Computed values

bare monoclinic ZrO2(-111), surface Zr atom (bonded to 6 O, and to N of the adsorbate; 1.2 Å below the adsorbate-free surface's top heavy atom) beside reacted Ta(NtBu)(NEt2)3 (split into C12H29N3Ta (on O and Zr) and C4H10N (on Zr)), coverage 0.56 per nm² / r2SCAN+rVV10 (remark: other products may be lower) / smallest bond length d(Zr–O) 2.11 Å / longest Zr–O bond length 2.41 Å / interatomic distance of the Zr-N bond (substrate to adsorbate) 2.16 Å